{"formula": "Ag2GaBSe4", "sg": "I-4", "xc": "DFT (PBEsol)", "lattice parameter a [Å]": 5.776, "c-axis lattice parameter [Å]": 10.30, "mass density [g/cm³]": 5.914, "mean NN distance [Å]": 2.251}
{"formula": "WTi2IrO8", "sg": "Cmm2", "case": "+1.5% uniaxial strain along [001], other dimensions held", "xc": "r2SCAN meta-GGA", "theoretical energy gap [eV]": 0.00}
{"formula": "BaZrSnO5", "sg": "C2/c", "xc": "MACE-MPA-0 (machine-learned potential)", "bulk modulus B [GPa]": 85}
{"formula": "Sc4PdPt2Ga", "sg": "R-3m", "xc": "optB88-vdW", "remark": "doubtful: it includes the strain energy of another functional's geometry", "ΔHf [eV/atom]": -1.06}
{"formula": "Nb2Cr3Mo4", "sg": "P-3m1", "xc": "AM05", "near-Fermi-level density of states (DOS, window half-width ≈ 0.2 eV) [states/eV per atom]": 0.564}
{"formula": "Mo2Ru3", "sg": "P3m1", "case": "+1.5% uniaxial strain along [0001]", "xc": "DFT (PBEsol)", "volume [Å³ per atom]": 14.3}
{"formula": "Fr2CuF5", "sg": "P4/mmm", "xc": "mBEEF", "remark": "doubtful: the average over energy may be far from the value at the Fermi level itself, and can even change the other way", "near-Fermi-level density of states (DOS, window half-width ≈ 0.2 eV) [states/eV per atom]": 0.363}
{"formula": "TiNb6Ge", "sg": "Amm2", "xc": "DFT (PBEsol)", "ΔHf [eV/atom]": -0.12}
{"formula": "Mg6BiSbN", "sg": "F-43m", "case": "(001) biaxial strain, ε∥ = +3%, ε⊥ = 0", "xc": "LAK", "near-Fermi-level density of states (DOS, window half-width ≈ 0.2 eV) [states/eV per atom]": 0.377}
{"formula": "Heusler FeCo2Ge", "sg": "Fm-3m", "case": "(001)-plane biaxial strain: +1%", "xc": "CHGNet 0.3.0 (machine-learned potential)", "volume [Å³ per atom]": 11.7}
{"formula": "TiNb2CrN4", "sg": "R3m", "xc": "DFT (PBEsol)", "ΔHf [eV/atom]": -1.19}
{"formula": "Ca3LaSe4", "sg": "Cmmm", "xc": "r2SCAN meta-GGA", "near-Fermi-level density of states (DOS, window half-width ≈ 0.2 eV) [states/eV per atom]": 0.275}
{"formula": "Cd3S2Te", "sg": "Cm", "case": "+1.5% biaxial strain in the (001) plane", "xc": "DFT (PBEsol)", "volume [Å³ per atom]": 28.1}
{"formula": "MgHg2SSe2", "sg": "Cmc21", "xc": "r2SCAN meta-GGA", "modulus of rigidity (Hill average) [GPa]": 15.31, "Young's modulus (Voigt–Reuss–Hill average) [GPa]": 41.87, "ν_VRH": 0.367, "speed of sound (longitudinal, polycrystalline) [km s⁻¹]": 3.409, "transverse sound velocity vt of the polycrystalline aggregate [km s⁻¹]": 1.562}
{"formula": "VCuZn2", "sg": "P4/mmm", "xc": "r2SCAN meta-GGA", "remark": "not the ground state; doubtful", "ΔHf [eV/atom]": -0.01}
{"formula": "W2TiS6", "sg": "P-6m2", "xc": "GFN1-xTB (tight binding)", "remark": "doubtful: it relaxed to a cell whose proportions differ from the given one's by over 8%", "volume [Å³ per atom]": 17.3}